compound, space group, system, theory, theoretical Eg [eV], experimental value
monoclinic Ag2SiTe3(010) slab, P21/c, 3.6 Å thick layer, EV93, 1.5, -
trigonal Ni3Ga2Al(10-10) slab, P-3m1, 10.5 Å thick layer, GGA-PBEsol, 0.0, -
CoNiGe, Pmc21, -, PBEsol+DMFT, 0.0, -
monoclinic La3IrPt2(100) slab, C2/m, 13.7 Å thick layer, HSE, 0.0, -
orthorhombic KNaO, Cmmm, -, LDA, 0.7, -
tetragonal GaAl2AsSb2(100) slab, I-4m2, 6.4 Å thick layer, HSE, 0.5, -
orthorhombic LaBiO3(100) slab, Pnma, 6.5 Å thick layer, GGA-PBEsol, 2.5, -
trigonal CsLiTeBr6, P312, -, HSE, 3.4, -
tetragonal Hf3Se2, I4/mmm, -, HSE03, 0.0, -
cubic TaMn(110) slab, Pm-3m, 6.4 Å thick layer, HSE, 0.0, -
Mg2CuAl, P4mm, -, HSE, 0.0, -
monoclinic KLiMgO2(110) slab, C2/m, 9.5 Å thick layer, HISS, 3.9, -
TaRh3, R-3m, -, SOGGA, 0.0, -
CaC2-type cerium dicarbide, -, -, HSE, 0.0, "band gap = 0 eV (CaC2 type, metallic, no gap)"
tetragonal CaCu2Al2(100) slab, P4/nmm, 6.2 Å thick layer, HSE, 0.0, -
tetragonal dihafnium silicide(100) slab, I4/mcm, 13.0 Å thick layer, HSE, 0.0, -